First-principles data

With PBEsol, we obtain for the Ni-Al compound NiAl (R-3m, rhombohedral) a shear sound speed (polycrystalline) of 3.617 km s⁻¹ and a Debye temperature from elastic constants of 529.5 K.

Calculations on the Mg-Ag-Au compound Mg4AgAu3 (Im-3m, cubic) with PET-OMAD-S (machine-learned potential) yield a shear sound speed (polycrystalline) of 1.813 km s⁻¹ and a Debye temperature from elastic constants of 233.9 K.

Calculations on Sc4SN3 (Pm-3m, cubic) with PET-OMAD-S (machine-learned potential) yield a shear sound speed (polycrystalline) of 5.682 km s⁻¹ and a Debye temperature from elastic constants of 800.9 K.

With PBEsol, we obtain for fluorite-type HgF2 (remark: doubtful) a shear sound speed (polycrystalline) of 1.221 km s⁻¹.

With PBEsol, we obtain for scandium gallium nitride (Sc2GaN3) (I4/mmm, tetragonal) (uniaxial strain ∥ [001]: -4.5%) a shear sound speed (polycrystalline) of 5.258 km s⁻¹ and a Debye temperature from elastic constants of 792.0 K.

Calculations on barium magnesium bismuth arsenide (BaMg2BiAs) (C2/m, monoclinic) with PET-OMAD-S (machine-learned potential) yield a shear sound speed (polycrystalline) of 2.253 km s⁻¹ and a Debye temperature from elastic constants of 239.4 K.

With PBEsol, we obtain for the Y-Sc-Ni-Bi compound YSc3Ni4Bi4 (P-43m, cubic) a shear sound speed (polycrystalline) of 2.558 km s⁻¹ and a Debye temperature from elastic constants of 310.8 K.

Calculations on ordered YAs0.75P0.25 (Pm-3m, cubic) with PBEsol yield a shear sound speed (polycrystalline) of 3.230 km s⁻¹ and a Debye temperature from elastic constants of 372.6 K.

Calculations on ordered Mg0.5Zn0.5O (P3m1, trigonal) ((0001) biaxial strain, ε = +0.75%) with PBEsol yield a shear sound speed (polycrystalline) of 3.148 km s⁻¹ and a Debye temperature from elastic constants of 461.7 K.

With PET-OMAD-S (machine-learned potential), we obtain for zirconium scandium nitride (Zr3ScN4) (Pm-3m, cubic) a shear sound speed (polycrystalline) of 4.810 km s⁻¹ and a Debye temperature from elastic constants of 700.9 K.

With PET-OMAD-S (machine-learned potential), we obtain for ordered ScSb0.5P0.5 (P4/mmm, tetragonal) a shear sound speed (polycrystalline) of 3.116 km s⁻¹ and a Debye temperature from elastic constants of 371.9 K.

With PBEsol, we obtain for cristobalite-like BPO4 ((001) biaxial strain, ε = +0.5%) a shear sound speed (polycrystalline) of 4.660 km s⁻¹ and a Debye temperature from elastic constants of 688.1 K.

With PET-OMAD-S (machine-learned potential), we obtain for Cd3HgS4 (Cm) a shear sound speed (polycrystalline) of 1.682 km s⁻¹ and a Debye temperature from elastic constants of 193.6 K.

With PBEsol, we obtain for the Hf-Be compound Hf3Be (P63/mmc, hexagonal) a shear sound speed (polycrystalline) of 1.867 km s⁻¹ and a Debye temperature from elastic constants of 236.7 K.

With PBEsol, we obtain for ordered Ba0.5Sr0.5F2 (P4/mmm, tetragonal) a shear sound speed (polycrystalline) of 2.495 km s⁻¹ and a Debye temperature from elastic constants of 319.5 K.

Calculations on wurtzite BeO (P63mc) (-1.5% biaxial strain in the (0001) plane) with PBEsol yield a shear sound speed (polycrystalline) of 7.169 km s⁻¹ and a Debye temperature from elastic constants of 1253 K. In experiments on unstrained BeO (P63mc), the transverse speed of sound is 7.03 km/s (ceramic, sample density 2.84 g/cm3, not fully dense) and the Debye temperature is 1173 K.

Calculations on cubic GaSb ((110) biaxial strain, ε = +1.5%) with PBEsol yield a shear sound speed (polycrystalline) of 2.369 km s⁻¹ and a Debye temperature from elastic constants of 254.1 K. When unstrained GaSb (F-43m) is measured, the transverse speed of sound is 2.52 km/s and the Debye temperature is 265 K (bulk value).

With PET-OMAD-S (machine-learned potential), we obtain for Cu3Sc2GaO6 (C2/m) a shear sound speed (polycrystalline) of 3.103 km s⁻¹ and a Debye temperature from elastic constants of 453.5 K.

Calculations on barium magnesium bismuth arsenide (Ba2Mg4Bi3As) (Cm, monoclinic) with PBEsol yield a shear sound speed (polycrystalline) of 2.085 km s⁻¹, a Debye temperature from elastic constants of 217.7 K and a hole effective mass mh* harmonically averaged over directions of 0.130 m_0.

Calculations on ordered Sr0.25Ca0.75F2 (Pm-3m, cubic) with PET-OMAD-S (machine-learned potential) yield a shear sound speed (polycrystalline) of 3.390 km s⁻¹ and a Debye temperature from elastic constants of 468.0 K.

Calculations on Be2TeS (P-4m2) with PET-OMAD-S (machine-learned potential) yield a shear sound speed (polycrystalline) of 3.465 km s⁻¹ and a Debye temperature from elastic constants of 436.0 K.

With PBEsol, we obtain for zincblende GaAs ((001) biaxial strain, ε = -2%) a shear sound speed (polycrystalline) of 2.835 km s⁻¹ and a Debye temperature from elastic constants of 333.9 K. In experiments on unstrained GaAs (F-43m), the transverse speed of sound is 3.35 km/s (single crystal, 300 K, piezoelectrically active shear mode) and the Debye temperature is 345 K.

Calculations on scandium aluminum nitride (Sc2AlN3) (I4/mmm, tetragonal) (uniaxial strain ∥ [001]: +1.5%) with PBEsol yield a shear sound speed (polycrystalline) of 6.230 km s⁻¹ and a Debye temperature from elastic constants of 936.5 K.

With PBEsol, we obtain for tetragonal SiS2 ((001) biaxial strain, ε = -3%) a shear sound speed (polycrystalline) of 2.912 km s⁻¹ and a Debye temperature from elastic constants of 347.0 K.